Relaxed structures from a DFT study of Al(CH3)3 adsorbed on Al-terminated RuAl(100) precovered with 2.5 (EtCp) per nm²

They can include metastable forms and reference structures, such as a clean host or a free molecule. Learned potentials proposed many of the starting structures, and made any amorphous part.

A slab (Al73C31H45Ru54), relaxed in rev-vdW-DF2 with the first 72 atoms held:
203
Lattice="12.6974 0 0 0 12.6974 0 0 0 30" pbc="T T F"
Al 0 0 6
Al 4.233 0 6
Al 8.465 0 6
Al 2.116 2.116 6
Al 6.349 2.116 6
Al 10.581 2.116 6
Al 0 4.233 6
Al 4.233 4.233 6
Al 8.465 4.233 6
Al 2.116 6.349 6
Al 6.349 6.349 6
Al 10.581 6.349 6
Al 0 8.465 6
Al 4.233 8.465 6
Al 8.465 8.465 6
Al 2.116 10.581 6
Al 6.349 10.581 6
Al 10.581 10.581 6
Ru 2.116 0 7.496
Ru 6.349 0 7.496
Ru 10.581 0 7.496
Ru 0 2.116 7.496
Ru 4.233 2.116 7.496
Ru 8.465 2.116 7.496
Ru 2.116 4.233 7.496
Ru 6.349 4.233 7.496
Ru 10.581 4.233 7.496
Ru 0 6.349 7.496
Ru 4.233 6.349 7.496
Ru 8.465 6.349 7.496
Ru 2.116 8.465 7.496
Ru 6.349 8.465 7.496
Ru 10.581 8.465 7.496
Ru 0 10.581 7.496
Ru 4.233 10.581 7.496
Ru 8.465 10.581 7.496
Al 0 0 8.993
Al 4.233 0 8.993
Al 8.465 0 8.993
Al 2.116 2.116 8.993
Al 6.349 2.116 8.993
Al 10.581 2.116 8.993
Al 0 4.233 8.993
Al 4.233 4.233 8.993
Al 8.465 4.233 8.993
Al 2.116 6.349 8.993
Al 6.349 6.349 8.993
Al 10.581 6.349 8.993
Al 0 8.465 8.993
Al 4.233 8.465 8.993
Al 8.465 8.465 8.993
Al 2.116 10.581 8.993
Al 6.349 10.581 8.993
Al 10.581 10.581 8.993
Ru 2.116 0 10.489
Ru 6.349 0 10.489
Ru 10.581 0 10.489
Ru 0 2.116 10.489
Ru 4.233 2.116 10.489
Ru 8.465 2.116 10.489
Ru 2.116 4.233 10.489
Ru 6.349 4.233 10.489
Ru 10.581 4.233 10.489
Ru 0 6.349 10.489
Ru 4.233 6.349 10.489
Ru 8.465 6.349 10.489
Ru 2.116 8.465 10.489
Ru 6.349 8.465 10.489
Ru 10.581 8.465 10.489
Ru 0 10.581 10.489
Ru 4.233 10.581 10.489
Ru 8.465 10.581 10.489
Al 6.35 2.129 11.948
Al 4.236 12.689 11.943
Al 12.674 0.006 11.982
Al 2.1 2.135 11.975
Al 10.589 2.06 11.996
Al 0.031 4.23 11.959
Al 4.236 4.245 11.978
Al 8.435 4.231 11.967
Al 2.128 6.333 11.975
Al 6.338 6.345 11.971
Al 10.592 6.374 11.961
Al 4.254 8.45 11.963
Al 8.473 8.479 11.992
Al 12.657 8.457 11.979
Al 2.109 10.615 11.953
Al 6.356 10.578 11.959
Al 10.564 10.589 12.016
Al 8.501 12.677 11.998
Ru 10.583 4.243 13.38
Ru 2.122 8.481 13.378
Ru 2.139 0.013 13.511
Ru 0.01 2.143 13.532
Ru 4.219 2.125 13.456
Ru 8.462 2.12 13.485
Ru 2.118 4.279 13.54
Ru 0.016 6.348 13.512
Ru 8.478 6.348 13.479
Ru 6.33 8.454 13.492
Ru 4.2 10.578 13.511
Ru 12.69 10.558 13.484
Ru 6.354 12.691 13.497
Ru 6.355 4.261 13.553
Ru 4.227 6.33 13.555
Ru 10.571 8.396 13.585
Ru 8.47 10.558 13.563
Ru 10.572 0.001 13.807
Al 6.33 2.125 14.722
Al 6.328 10.553 14.75
Al 0.092 0.006 14.762
Al 4.246 0.037 14.766
Al 12.665 4.25 14.846
Al 8.374 0.017 14.897
Al 2.153 2.16 14.885
Al 10.554 2.26 14.921
Al 4.224 4.172 14.903
Al 8.5 4.242 14.933
Al 6.368 6.386 14.864
Al 4.199 8.464 14.887
Al 10.598 10.428 14.909
Al 2.071 10.556 14.874
Al 10.584 6.253 14.971
Al 2.126 6.447 14.994
Al 0.069 8.439 14.957
Al 8.382 8.422 14.968
Al 10.503 12.468 16.498
C 9.35 4.219 16.795
C 2.214 7.47 16.808
C 1.043 8.53 16.801
C 10.28 2.973 16.867
C 10.315 5.424 16.929
C 3.481 8.315 16.919
H 10.254 9.414 16.941
C 1.752 9.869 16.964
C 2.559 2.687 17.103
H 6.948 2.775 17.137
H 9.251 7.859 17.104
C 8.171 8.06 17.085
C 10.717 10.399 17.087
H 8.059 1.055 17.218
H 1.535 3.043 17.206
C 3.718 3.562 17.173
H 7.559 5.887 17.157
C 3.117 9.647 17.236
H 3.886 11.623 17.172
H 7.776 11.989 17.239
C 8.553 0.073 17.254
C 11.577 3.497 17.322
H 3.638 4.642 17.333
H 11.775 10.218 17.311
H 0.106 0.875 17.354
C 3.006 1.381 17.421
C 11.575 4.866 17.422
H 0.206 6.497 17.439
C 7.299 6.92 17.392
H 4.397 7.903 17.353
H 1.239 10.734 17.401
H 2.366 0.503 17.503
H 9.883 2.189 17.525
C 4.831 2.763 17.537
C 4.4 1.42 17.622
H 9.928 6.233 17.56
H 0.339 8.38 17.639
H 5.083 10.399 17.619
H 12.387 2.875 17.699
H 8.654 4.207 17.651
H 6.299 4.301 17.684
H 2.157 6.801 17.685
C 11.954 0.317 17.782
C 6.22 3.219 17.849
C 4.033 10.702 17.761
H 5.045 0.58 17.873
C 7.691 9.13 17.928
H 8.132 10.121 17.994
H 10.251 10.752 18.024
C 12.625 5.671 18.099
H 8.979 0.018 18.277
H 0.833 5.06 18.259
H 4.724 5.933 18.341
H 12.368 12.128 18.287
C 6.372 7.308 18.368
H 11.536 0.971 18.566
C 6.609 8.685 18.667
C 5.386 6.418 19.078
C 3.761 11.007 19.242
C 6.656 2.853 19.272
H 11.287 6.919 19.303
H 6.656 1.763 19.418
C 12.154 6.254 19.439
H 6.044 9.276 19.385
H 2.741 11.395 19.385
H 7.672 3.224 19.478
H 5.944 5.593 19.553
H 4.465 11.761 19.624
H 3.867 7.861 19.691
H 0.262 6.843 19.903
H 3.862 10.102 19.858
H 5.969 3.288 20.014
H 11.862 5.456 20.138
C 4.521 7.099 20.138
H 3.878 6.359 20.637
H 5.138 7.583 20.91

A slab (Al73C31H45Ru54), relaxed in rev-vdW-DF2 with the first 72 atoms held:
203
Lattice="12.6974 0 0 0 12.6974 0 0 0 30" pbc="T T F"
Al 0 0 6
Al 4.233 0 6
Al 8.465 0 6
Al 2.116 2.116 6
Al 6.349 2.116 6
Al 10.581 2.116 6
Al 0 4.233 6
Al 4.233 4.233 6
Al 8.465 4.233 6
Al 2.116 6.349 6
Al 6.349 6.349 6
Al 10.581 6.349 6
Al 0 8.465 6
Al 4.233 8.465 6
Al 8.465 8.465 6
Al 2.116 10.581 6
Al 6.349 10.581 6
Al 10.581 10.581 6
Ru 2.116 0 7.496
Ru 6.349 0 7.496
Ru 10.581 0 7.496
Ru 0 2.116 7.496
Ru 4.233 2.116 7.496
Ru 8.465 2.116 7.496
Ru 2.116 4.233 7.496
Ru 6.349 4.233 7.496
Ru 10.581 4.233 7.496
Ru 0 6.349 7.496
Ru 4.233 6.349 7.496
Ru 8.465 6.349 7.496
Ru 2.116 8.465 7.496
Ru 6.349 8.465 7.496
Ru 10.581 8.465 7.496
Ru 0 10.581 7.496
Ru 4.233 10.581 7.496
Ru 8.465 10.581 7.496
Al 0 0 8.993
Al 4.233 0 8.993
Al 8.465 0 8.993
Al 2.116 2.116 8.993
Al 6.349 2.116 8.993
Al 10.581 2.116 8.993
Al 0 4.233 8.993
Al 4.233 4.233 8.993
Al 8.465 4.233 8.993
Al 2.116 6.349 8.993
Al 6.349 6.349 8.993
Al 10.581 6.349 8.993
Al 0 8.465 8.993
Al 4.233 8.465 8.993
Al 8.465 8.465 8.993
Al 2.116 10.581 8.993
Al 6.349 10.581 8.993
Al 10.581 10.581 8.993
Ru 2.116 0 10.489
Ru 6.349 0 10.489
Ru 10.581 0 10.489
Ru 0 2.116 10.489
Ru 4.233 2.116 10.489
Ru 8.465 2.116 10.489
Ru 2.116 4.233 10.489
Ru 6.349 4.233 10.489
Ru 10.581 4.233 10.489
Ru 0 6.349 10.489
Ru 4.233 6.349 10.489
Ru 8.465 6.349 10.489
Ru 2.116 8.465 10.489
Ru 6.349 8.465 10.489
Ru 10.581 8.465 10.489
Ru 0 10.581 10.489
Ru 4.233 10.581 10.489
Ru 8.465 10.581 10.489
Al 4.234 0.008 11.954
Al 8.469 0.004 11.964
Al 2.121 2.121 11.965
Al 6.354 2.102 11.967
Al 10.583 2.114 11.981
Al 4.2 4.237 11.973
Al 8.484 4.235 11.968
Al 12.692 4.234 11.978
Al 2.122 6.349 11.973
Al 10.585 6.337 11.959
Al 6.338 6.379 11.971
Al 4.244 8.449 11.978
Al 0.012 8.463 11.962
Al 8.443 8.465 11.967
Al 2.101 10.578 11.965
Al 6.354 10.574 11.966
Al 10.593 10.602 11.967
Al 12.69 12.693 11.963
Ru 6.345 4.24 13.4
Ru 10.566 8.478 13.447
Ru 6.343 0.033 13.528
Ru 4.26 2.116 13.537
Ru 12.678 2.127 13.514
Ru 8.478 2.152 13.509
Ru 10.551 4.24 13.544
Ru 8.443 6.345 13.492
Ru 12.688 6.324 13.546
Ru 2.121 8.487 13.528
Ru 4.215 10.572 13.47
Ru 8.472 10.568 13.506
Ru 2.12 12.679 13.508
Ru 2.116 4.229 13.557
Ru 4.259 6.356 13.559
Ru 6.371 8.435 13.589
Ru 0.018 10.584 13.569
Ru 10.581 12.69 13.554
Al 8.457 0.021 14.746
Al 2.12 2.095 14.747
Al 6.333 10.589 14.734
Al 0.009 0.027 14.775
Al 2.13 6.363 14.76
Al 10.539 6.4 14.777
Al 12.658 8.454 14.757
Al 10.575 10.528 14.849
Al 4.235 12.662 14.792
Al 10.574 2.13 14.925
Al 4.285 4.223 14.865
Al 12.676 4.191 14.875
Al 8.518 8.444 14.923
Al 4.25 8.515 14.863
Al 2.163 10.597 14.947
Al 6.399 2.188 14.957
Al 8.397 4.256 14.981
Al 6.374 6.279 14.991
C 7.502 4.246 16.847
C 6.561 2.995 16.881
C 6.53 5.468 16.938
C 8.899 8.565 17.11
H 2.311 1.867 17.2
C 10.708 2.349 17.16
C 5.234 3.529 17.231
H 10.64 4.576 17.216
H 3.9 6.6 17.219
H 2.368 8.381 17.243
C 2.515 10.621 17.153
H 6.914 10.795 17.195
H 9.648 2.129 17.308
C 11.235 3.668 17.274
C 5.209 4.906 17.302
C 2.993 9.271 17.27
C 9.644 9.796 17.252
H 9.208 10.795 17.278
H 12.632 6.557 17.386
C 9.832 7.503 17.407
H 7.834 8.489 17.353
H 1.492 10.907 17.419
C 3.668 11.466 17.411
H 11.771 0.364 17.479
C 11.795 1.457 17.545
H 6.9 2.183 17.547
H 4.378 2.903 17.5
C 12.613 3.596 17.542
H 9.541 6.459 17.54
C 4.382 9.297 17.456
C 10.975 9.473 17.543
H 6.872 6.272 17.612
C 11.101 8.053 17.65
H 5.019 8.432 17.642
C 4.794 10.668 17.585
H 3.641 12.548 17.553
C 0.262 2.221 17.729
H 8.191 4.231 17.713
H 11.78 10.184 17.734
H 0.565 4.443 17.765
H 3.128 5.11 17.77
C 4.058 5.704 17.844
C 6.174 11.104 17.969
H 6.23 12.205 18.004
C 1.622 1.699 18.063
C 12.338 7.335 18.115
H 0.473 8.058 18.143
H 1.569 0.607 18.189
H 9.151 12.636 18.539
H 2.343 3.432 19.189
H 8.537 1.419 19.313
C 2.25 2.342 19.305
C 4.28 6.128 19.304
H 6.563 9.405 19.292
C 6.614 10.504 19.312
C 9.22 0.562 19.448
H 5.204 6.715 19.415
H 3.256 1.936 19.492
H 11.376 5.95 19.51
C 12.174 6.705 19.505
H 7.644 10.792 19.555
H 12.286 11.528 19.586
H 3.444 6.746 19.664
H 0.406 6.209 19.827
Al 11.081 1.142 19.851
H 4.367 5.245 19.955
H 5.952 10.854 20.118
H 1.633 2.149 20.192
H 10.632 3.668 20.23
H 11.92 7.474 20.249
C 12.329 12.362 20.31
H 8.815 12.654 20.277
H 0.689 12.656 20.41
C 11.255 2.905 20.725
H 12.282 3.301 20.774
H 12.032 11.931 21.283
H 10.89 2.83 21.765

A slab (Al73C31H45Ru54), relaxed in rev-vdW-DF2 with the first 72 atoms held:
203
Lattice="12.6974 0 0 0 12.6974 0 0 0 30" pbc="T T F"
Al 0 0 6
Al 4.233 0 6
Al 8.465 0 6
Al 2.116 2.116 6
Al 6.349 2.116 6
Al 10.581 2.116 6
Al 0 4.233 6
Al 4.233 4.233 6
Al 8.465 4.233 6
Al 2.116 6.349 6
Al 6.349 6.349 6
Al 10.581 6.349 6
Al 0 8.465 6
Al 4.233 8.465 6
Al 8.465 8.465 6
Al 2.116 10.581 6
Al 6.349 10.581 6
Al 10.581 10.581 6
Ru 2.116 0 7.496
Ru 6.349 0 7.496
Ru 10.581 0 7.496
Ru 0 2.116 7.496
Ru 4.233 2.116 7.496
Ru 8.465 2.116 7.496
Ru 2.116 4.233 7.496
Ru 6.349 4.233 7.496
Ru 10.581 4.233 7.496
Ru 0 6.349 7.496
Ru 4.233 6.349 7.496
Ru 8.465 6.349 7.496
Ru 2.116 8.465 7.496
Ru 6.349 8.465 7.496
Ru 10.581 8.465 7.496
Ru 0 10.581 7.496
Ru 4.233 10.581 7.496
Ru 8.465 10.581 7.496
Al 0 0 8.993
Al 4.233 0 8.993
Al 8.465 0 8.993
Al 2.116 2.116 8.993
Al 6.349 2.116 8.993
Al 10.581 2.116 8.993
Al 0 4.233 8.993
Al 4.233 4.233 8.993
Al 8.465 4.233 8.993
Al 2.116 6.349 8.993
Al 6.349 6.349 8.993
Al 10.581 6.349 8.993
Al 0 8.465 8.993
Al 4.233 8.465 8.993
Al 8.465 8.465 8.993
Al 2.116 10.581 8.993
Al 6.349 10.581 8.993
Al 10.581 10.581 8.993
Ru 2.116 0 10.489
Ru 6.349 0 10.489
Ru 10.581 0 10.489
Ru 0 2.116 10.489
Ru 4.233 2.116 10.489
Ru 8.465 2.116 10.489
Ru 2.116 4.233 10.489
Ru 6.349 4.233 10.489
Ru 10.581 4.233 10.489
Ru 0 6.349 10.489
Ru 4.233 6.349 10.489
Ru 8.465 6.349 10.489
Ru 2.116 8.465 10.489
Ru 6.349 8.465 10.489
Ru 10.581 8.465 10.489
Ru 0 10.581 10.489
Ru 4.233 10.581 10.489
Ru 8.465 10.581 10.489
Al 4.207 0.014 11.966
Al 8.495 0.006 11.972
Al 2.137 2.114 11.97
Al 6.34 2.138 11.984
Al 10.558 2.103 11.975
Al 4.241 4.225 11.969
Al 8.467 4.237 11.974
Al 0.004 4.255 11.968
Al 2.109 6.348 11.959
Al 10.577 6.33 11.964
Al 6.36 6.352 11.978
Al 0.014 8.469 11.966
Al 4.242 8.473 11.968
Al 8.448 8.461 11.967
Al 6.346 10.546 11.965
Al 2.11 10.582 11.97
Al 10.588 10.599 11.969
Al 12.683 12.677 11.989
Ru 12.694 2.126 13.407
Ru 10.575 8.474 13.442
Ru 6.345 12.682 13.391
Ru 2.113 0.029 13.513
Ru 8.462 2.088 13.517
Ru 2.129 4.205 13.503
Ru 6.333 4.211 13.54
Ru 10.614 4.216 13.54
Ru 4.243 6.335 13.476
Ru 2.106 8.462 13.537
Ru 4.257 10.603 13.52
Ru 8.456 10.601 13.485
Ru 4.218 2.143 13.553
Ru 0.009 6.319 13.552
Ru 8.445 6.366 13.552
Ru 6.384 8.488 13.584
Ru 12.673 10.61 13.562
Ru 10.563 12.671 13.579
Al 8.471 4.209 14.742
Al 2.124 10.613 14.748
Al 2.153 6.315 14.77
Al 10.577 6.381 14.769
Al 4.243 8.454 14.751
Al 12.646 8.46 14.778
Al 4.26 0.033 14.86
Al 6.352 2.037 14.948
Al 10.607 2.089 14.873
Al 4.239 4.263 14.946
Al 6.306 6.347 14.85
Al 8.538 8.511 14.89
Al 10.54 10.527 14.912
Al 0.011 0.083 14.973
Al 2.075 2.118 14.995
Al 0.045 4.168 14.973
Al 6.374 10.639 14.966
Al 8.399 12.69 14.998
C 6.424 1.179 16.847
C 1.149 2.141 16.841
C 7.424 12.667 16.834
C 0.151 0.935 16.876
C 0.239 3.398 16.941
C 6.509 11.41 16.934
H 7.216 3.894 17.048
C 5.096 0.571 17.145
C 9.12 8.922 17.128
H 0.199 10.797 17.149
C 11.532 1.541 17.21
C 4.408 4.579 17.21
H 10.418 4.689 17.197
C 10.139 9.959 17.187
H 4.04 10.073 17.248
C 11.606 2.916 17.323
H 2.28 5.299 17.344
H 8.055 9.108 17.287
C 5.17 11.895 17.279
H 4.207 1.146 17.432
H 4.293 3.515 17.443
C 5.643 5.297 17.445
C 3.344 5.535 17.391
C 9.768 7.688 17.382
H 9.912 11.009 17.398
H 10.647 0.965 17.503
H 9.273 6.722 17.463
C 11.377 9.324 17.5
H 0.45 0.155 17.596
H 6.698 1.94 17.593
H 0.615 4.212 17.58
C 5.332 6.657 17.598
C 3.909 6.805 17.598
C 11.146 7.928 17.555
H 6.87 10.611 17.599
H 8.104 0.026 17.707
H 1.844 2.094 17.702
H 7.752 5.439 17.738
H 3.358 7.742 17.689
H 3.093 11.515 17.672
H 9.56 3.272 17.834
C 6.96 4.674 17.791
H 11.902 7.178 17.783
H 6.051 7.441 17.842
H 0.79 9.277 17.837
C 4.073 11.023 17.817
C 10.526 3.806 17.857
C 12.658 10.005 17.881
H 0.797 6.577 18.971
C 6.954 4.046 19.195
H 6.143 3.311 19.295
C 10.828 4.283 19.287
H 11.783 4.827 19.334
C 12.588 10.618 19.288
C 4.274 10.711 19.308
H 11.795 11.379 19.344
H 7.904 3.533 19.401
H 5.233 10.201 19.483
H 2.193 3.551 19.577
H 10.039 4.96 19.648
H 0.844 11.102 19.551
H 1.526 8.033 19.685
H 3.471 10.057 19.68
C 1.391 6.948 19.824
H 4.269 11.636 19.903
H 10.893 3.43 19.977
H 6.803 4.815 19.965
Al 3.1 5.966 20.017
H 12.375 9.845 20.04
H 3.902 3.47 20.066
C 2.954 4.003 20.236
H 4.662 7.966 20.614
H 5.576 6.449 20.721
H 0.757 6.82 20.719
C 4.593 6.907 20.907
H 2.647 3.78 21.274
H 4.436 6.888 22.001

A slab (Al73C31H45Ru54), relaxed in rev-vdW-DF2 with the first 72 atoms held:
203
Lattice="12.6974 0 0 0 12.6974 0 0 0 30" pbc="T T F"
Al 0 0 6
Al 4.233 0 6
Al 8.465 0 6
Al 2.116 2.116 6
Al 6.349 2.116 6
Al 10.581 2.116 6
Al 0 4.233 6
Al 4.233 4.233 6
Al 8.465 4.233 6
Al 2.116 6.349 6
Al 6.349 6.349 6
Al 10.581 6.349 6
Al 0 8.465 6
Al 4.233 8.465 6
Al 8.465 8.465 6
Al 2.116 10.581 6
Al 6.349 10.581 6
Al 10.581 10.581 6
Ru 2.116 0 7.496
Ru 6.349 0 7.496
Ru 10.581 0 7.496
Ru 0 2.116 7.496
Ru 4.233 2.116 7.496
Ru 8.465 2.116 7.496
Ru 2.116 4.233 7.496
Ru 6.349 4.233 7.496
Ru 10.581 4.233 7.496
Ru 0 6.349 7.496
Ru 4.233 6.349 7.496
Ru 8.465 6.349 7.496
Ru 2.116 8.465 7.496
Ru 6.349 8.465 7.496
Ru 10.581 8.465 7.496
Ru 0 10.581 7.496
Ru 4.233 10.581 7.496
Ru 8.465 10.581 7.496
Al 0 0 8.993
Al 4.233 0 8.993
Al 8.465 0 8.993
Al 2.116 2.116 8.993
Al 6.349 2.116 8.993
Al 10.581 2.116 8.993
Al 0 4.233 8.993
Al 4.233 4.233 8.993
Al 8.465 4.233 8.993
Al 2.116 6.349 8.993
Al 6.349 6.349 8.993
Al 10.581 6.349 8.993
Al 0 8.465 8.993
Al 4.233 8.465 8.993
Al 8.465 8.465 8.993
Al 2.116 10.581 8.993
Al 6.349 10.581 8.993
Al 10.581 10.581 8.993
Ru 2.116 0 10.489
Ru 6.349 0 10.489
Ru 10.581 0 10.489
Ru 0 2.116 10.489
Ru 4.233 2.116 10.489
Ru 8.465 2.116 10.489
Ru 2.116 4.233 10.489
Ru 6.349 4.233 10.489
Ru 10.581 4.233 10.489
Ru 0 6.349 10.489
Ru 4.233 6.349 10.489
Ru 8.465 6.349 10.489
Ru 2.116 8.465 10.489
Ru 6.349 8.465 10.489
Ru 10.581 8.465 10.489
Ru 0 10.581 10.489
Ru 4.233 10.581 10.489
Ru 8.465 10.581 10.489
Al 4.233 4.219 11.94
Al 12.675 4.244 11.943
Al 6.354 6.361 11.948
Al 10.582 10.595 11.947
Al 8.442 0.006 11.966
Al 2.153 2.101 11.954
Al 6.365 2.094 11.988
Al 10.578 2.127 11.96
Al 8.462 4.222 11.965
Al 10.588 6.322 11.97
Al 2.107 6.367 11.956
Al 0.022 8.472 11.965
Al 4.229 8.505 12.002
Al 8.441 8.459 11.965
Al 2.138 10.576 12
Al 6.31 10.601 12.014
Al 0.011 12.673 11.962
Al 4.238 12.68 12.023
Ru 0.009 2.103 13.437
Ru 2.118 4.246 13.448
Ru 10.588 8.456 13.401
Ru 10.59 -0.001 13.476
Ru 8.507 2.136 13.537
Ru 6.335 4.211 13.478
Ru 10.551 4.234 13.548
Ru 4.217 6.321 13.466
Ru 8.482 6.336 13.483
Ru 12.695 6.368 13.5
Ru 2.074 8.445 13.539
Ru 6.371 8.497 13.545
Ru 8.477 10.558 13.493
Ru 12.648 10.568 13.549
Ru 2.119 12.695 13.526
Ru 6.338 0.021 13.579
Ru 4.277 2.166 13.577
Ru 4.238 10.594 13.917
Al 2.082 2.139 14.737
Al 12.696 4.235 14.687
Al 6.357 6.36 14.689
Al 8.492 12.694 14.739
Al 4.215 8.325 14.803
Al 10.541 10.537 14.845
Al 1.988 10.556 14.803
Al 12.686 0.027 14.862
Al 4.218 0.166 14.941
Al 10.669 2.111 14.867
Al 4.205 4.279 14.854
Al 8.432 4.252 14.887
Al 2.111 6.332 14.897
Al 8.551 8.413 14.937
Al 6.497 10.593 14.945
Al 6.48 2.131 14.982
Al 10.577 6.355 14.951
Al 12.604 8.424 14.994
Al 4.431 10.857 16.562
H 6.499 4.812 16.741
H 4.274 1.314 16.797
C 10.526 7.198 16.797
C 9.362 8.245 16.849
H 7.471 10.571 16.93
C 11.952 0.379 17.009
C 11.347 1.691 17.035
H 12.679 4.67 17.038
C 2.287 6.125 17.039
C 11.808 8.053 16.958
H 11.386 12.148 16.978
C 4.195 0.261 17.121
H 10.267 1.851 17.136
H 2.247 3.882 17.061
C 7.179 4.029 17.052
C 6.807 2.629 17.161
C 2.813 4.798 17.196
H 1.229 6.349 17.199
C 6.408 10.392 17.178
H 5.764 2.352 17.35
H 6.346 9.325 17.439
C 10.011 9.487 17.355
C 0.584 0.524 17.456
C 12.319 2.602 17.527
H 11.044 4.307 17.548
C 3.332 7.013 17.489
H 12.618 7.562 17.516
H 8.528 7.926 17.502
C 11.369 9.314 17.538
H 8.138 12.676 17.475
H 3.23 0.198 17.636
C 4.136 4.888 17.635
H 3.215 8.085 17.593
H 1.294 12.409 17.593
C 0.822 1.888 17.734
C 8.401 4.231 17.693
H 10.448 6.506 17.658
H 6.566 6.754 17.703
C 12.092 4.061 17.767
H 8.907 5.191 17.798
C 4.457 6.274 17.843
H 9.464 10.341 17.77
H 0.448 10.482 17.759
H 4.994 0.15 17.871
H 4.758 4.044 17.917
C 7.843 2.025 17.984
H 1.752 2.285 18.139
H 2.431 9.917 18.076
H 6.272 10.976 18.103
C 3.463 10.271 18.216
C 8.786 2.997 18.293
C 7.904 0.586 18.381
C 5.73 6.809 18.431
C 12.277 10.165 18.365
H 5.594 7.881 18.643
H 6.897 0.251 18.682
H 11.761 11.077 18.695
H 4.003 9.479 18.757
H 9.675 2.848 18.902
H 3.413 11.134 18.9
H 9.936 0.48 19.182
C 12.473 4.534 19.174
H 12.265 5.609 19.291
H 0.702 8.54 19.334
H 0.844 4.371 19.377
C 8.904 0.248 19.484
H 6.33 5.023 19.545
C 0.088 9.411 19.606
C 6.15 6.093 19.72
H 8.86 11.875 19.734
H 11.895 3.985 19.932
H 7.08 6.525 20.12
H 11.94 9.055 20.213
H 0.706 10.075 20.228
H 8.684 0.819 20.399
H 5.365 6.188 20.485
